Crystal	Symmetry	Case	Theory	Remark	Result
hexagonal SiSn	P-6m2	under 1 GPa pressure	r²SCAN	without LO-TO splitting	top zone-centre optical mode 450 cm⁻¹
Sr6Ca2N4Se	R3m	-	HSE06	-	calculated energy gap 0.72 eV
rhombohedral AgLi4Cl5	R3m	uniaxial [1-100] strain of +1%	r²SCAN	-	lowest Γ-point phonon frequency excluding acoustic modes (imaginary reported as negative) 18.82 cm⁻¹; one-third of the trace of the high-frequency dielectric tensor 2.611; polarization-averaged long-wavelength refractive index 1.616
monoclinic ZnSrTeO5	C2/c	-	HSE06	-	V/N 13.7 Å³/atom
CaCu4In	F-43m	+1.5% uniaxial strain along [001], other dimensions held	v2-sregTM	-	calculated energy gap 0.00 eV
rhombohedral MoPbF6	R-3	-	PBEsol	-	V/N 18.9 Å³/atom
tetragonal Li2RbCsSe2	P4mm	keeping the CsRbLi2S2 lattice	PBEsol	-	calculated energy gap 2.46 eV
monoclinic Al2InScN4	P2/m	under 4 GPa pressure	PBEsol	-	calculated lowest direct band-gap energy E_dir 1.869 eV